Computed values

compound	space group	case	theory	remark	result
AuAg4In	-	(100) film, about 13 Å thick (on the ordered crystal's own axes), with Cu for the outermost Ag	HSE06	-	theoretical band gap 0.00 eV
Ag5Cu3	I4mm	(100) surface, 5.9 Å film	r2SCAN+SOC	doubtful: it includes the strain energy of another functional's geometry	E<sub>surf</sub> 1.16 J m⁻²
MoPt<sub>2</sub>SSe<sub>4</sub>Te	P1	-	r2SCAN+rVV10	-	cell volume per atom 22.8 Å³/atom
CrRu<sub>3</sub>	P6<sub>3</sub>/mmc	(0001) face, 4.2 Å thick film	LDA+SOC	doubtful: it includes the strain energy of another functional's geometry	E<sub>surf</sub> 2.85 J m⁻²
Ag<sub>2</sub>SiTe<sub>3</sub>	Cm	Hg-on-Ag substitution, 1 out of 12	r2SCAN+rVV10+SOC	doubtful: it includes the strain energy of another functional's geometry	substitution energy E<sub>sub</sub> 0.59 eV
CaGa<sub>3</sub>Ir	I4mm	-	PBEsol	-	formation energy from the elements -0.49 eV atom⁻¹
Pt3Si	Pnma	Sn substituting for Si, 1 in 8	optB88-vdW	-	electronic density of states near the Fermi level (within about 0.4 eV) 0.323 states/eV per atom
CrMo<sub>4</sub>V<sub>4</sub>	C2/m	-	SevenNet-l3i5 (machine-learned potential)	-	S-wave velocity of the polycrystalline material 2.360 km s⁻¹; θ<sub>D</sub> from the mean sound velocity 328.6 K
Mo<sub>2</sub>Ta<sub>3</sub>W<sub>2</sub>	P-1	(010) face, 6.0 Å thick film	r2SCAN+SOC	-	electronic density of states near the Fermi level (within about 0.2 eV) 1.215 states/eV per atom
FeMn2S4	Cm	Ge substituting for Mn (6-fold site), 1 in 8	PBEsol+DMFT	-	maximum dynamically screened moment of a d shell in the paramagnetic state 3.965 Bohr magnetons; maximum instantaneous local moment of a d shell 4.075 Bohr magnetons
ordered Sn<sub>0.0625</sub>Si<sub>0.4375</sub>Ge<sub>0.5</sub>	C2	As-on-Ge substitution (site 2 of 4), 1 out of 24	HSE06	-	theoretical maximum gap around the Fermi energy 0.768 eV; theoretical electronic gap between occupied and empty levels 0.000 eV
Au<sub>3</sub>Ga<sub>4</sub>Sr<sub>2</sub>Zn	P-4m2	neutral Au on the Zn site, 40-atom supercell, elemental reference states	r2SCAN+rVV10+SOC	doubtful: it includes the strain energy of another functional's geometry	energy of formation -0.54 eV